Computed values

amorphous InGaZnO4 generated with a cooling rate of 270 K/ps, H atom (neighbours In at 1.79 Å (which has 5 O); nearest O at 2.74 and 2.76 Å) at an O vacancy holding two H (charge 0; as two H on metals; the missing O was bonded to 2 In, 1 Ga and 1 Zn; nearest metals Ga at 1.8 Å, In at 2.2 Å, In at 2.3 Å, Zn at 2.3 Å and In at 3.6 Å) by LAK on r2SCAN geometries (remark: such values missed their lab check, which had only other elements; a learned potential made the glass) → ²H quadrupolar coupling constant (C_Q) 0.055 MHz, electric field gradient asymmetry parameter 0.10
amorphous InGaZnO_x (In/Ga/Zn molar ratio 1/3/2), H atom (neighbours Zn at 1.63 Å (which has 3 O), Ga at 1.77 Å (5 O); nearest O at 2.52 and 2.61 Å) at an O vacancy holding one H (charge -1; as H on metal; the missing O was bonded to 1 In, 1 Ga and 2 Zn; nearest metals Ga at 1.5 Å, Zn at 1.9 Å, Zn at 2.6 Å, In at 2.7 Å and Ga at 3.6 Å) by HSE06 on r2SCAN geometries (remark: such values missed their lab check, which had only other elements; a learned potential made the glass; it may ionize in a larger cell; metals trap two of the electrons, and in HSE06 such forms are almost never as stable as charge +1) → ²H quadrupolar coupling constant (C_Q) 0.072 MHz, electric field gradient asymmetry parameter 0.26
amorphous indium-gallium oxide (3:1 In:Ga), H atom (of a hydroxyl; nearest O at 0.988 and 1.78 Å; its O has In at 2.18 Å (which has 6 O), In at 2.21 Å (5 O), In at 2.24 Å (6 O)) at interstitial H (charge +1; as a hydroxyl; nearest metals In at 2.5 Å, In at 2.6 Å, In at 2.8 Å, In at 2.9 Å and In at 2.9 Å) by LAK on r2SCAN geometries (remark: such values missed their lab check, which had only other elements; a learned potential made the glass) → ²H quadrupolar coupling constant (C_Q) 0.227 MHz, electric field gradient asymmetry parameter 0.05
amorphous Ga2O3, H atom (of a hydroxyl; nearest O at 0.975 and 1.74 Å; its O has Ga at 1.87 Å (which has 4 O), Ga at 1.89 Å (4 O)) at an O vacancy holding two H (charge +2; as one H on metal and a hydroxyl; the missing O was bonded to 3 Ga; nearest metals Ga at 1.8 Å, Ga at 1.9 Å, Ga at 2.4 Å, Ga at 3.1 Å and Ga at 3.5 Å) by LAK on r2SCAN geometries (remark: such values missed their lab check, which had only other elements; a learned potential made the glass) → ²H quadrupolar coupling constant (C_Q) 0.247 MHz, electric field gradient asymmetry parameter 0.09
amorphous gallium-zinc oxide (1:1 Ga:Zn), H atom (of a hydroxyl; nearest O at 0.977 and 1.91 Å; its O has Ga at 1.85 Å (which has 4 O), Zn at 2.03 Å (4 O), Zn at 2.47 Å (3 O)) at interstitial H (charge -1; as a hydroxyl; nearest metals Ga at 2.5 Å, Ga at 2.5 Å, Zn at 2.5 Å, Zn at 2.6 Å and Zn at 2.8 Å) by HSE06 on r2SCAN geometries (remark: such values missed their lab check, which had only other elements; a learned potential made the glass; metals trap two of the electrons, and in HSE06 such forms are almost never as stable as charge +1) → ²H quadrupolar coupling constant (C_Q) 0.249 MHz, electric field gradient asymmetry parameter 0.05
amorphous InGaZnO_x (In/Ga/Zn molar ratio 5/1/6), H atom (neighbours In at 1.86 Å (which has 5 O), Zn at 1.87 Å (4 O); nearest O at 2.33 and 2.53 Å) at interstitial H (charge -1; as H on metal; nearest metals In at 1.9 Å, Zn at 1.9 Å, Zn at 2.4 Å, In at 2.5 Å and Ga at 3.2 Å) by r2SCAN (remark: such values missed their lab check, which had only other elements; a learned potential made the glass; usually not the lowest form at this charge) → ²H quadrupolar coupling constant (C_Q) 0.051 MHz, electric field gradient asymmetry parameter 0.20
amorphous indium-zinc oxide (1:2 In:Zn), H atom (neighbours Zn at 1.70 Å (which has 3 O), In at 1.97 Å (5 O), In at 2.37 Å (4 O); nearest O at 2.35 and 2.64 Å) at an O vacancy holding one H (charge -1; as H on metal; the missing O was bonded to 2 In and 2 Zn; nearest metals Zn at 1.9 Å, Zn at 2.0 Å, In at 2.2 Å, In at 2.4 Å and Zn at 3.3 Å) by LAK on r2SCAN geometries (remark: such values missed their lab check, which had only other elements; a learned potential made the glass; it may ionize in a larger cell; metals trap two of the electrons, and in HSE06 such forms are almost never as stable as charge +1) → ²H quadrupolar coupling constant (C_Q) -0.041 MHz, electric field gradient asymmetry parameter 0.57
amorphous InGaZnO_x (In/Ga/Zn molar ratio 3/1/1), H atom (neighbours In at 1.82 Å (which has 4 O), In at 1.99 Å (5 O); nearest O at 2.92 and 2.93 Å) at an O vacancy holding two H (charge +2; as one H on metal and a hydroxyl; the missing O was bonded to 3 In; nearest metals In at 1.8 Å, In at 2.5 Å, In at 2.7 Å, Zn at 3.3 Å and In at 3.5 Å) by r2SCAN (remark: such values missed their lab check, which had only other elements; a learned potential made the glass) → ²H quadrupolar coupling constant (C_Q) 0.059 MHz, electric field gradient asymmetry parameter 0.23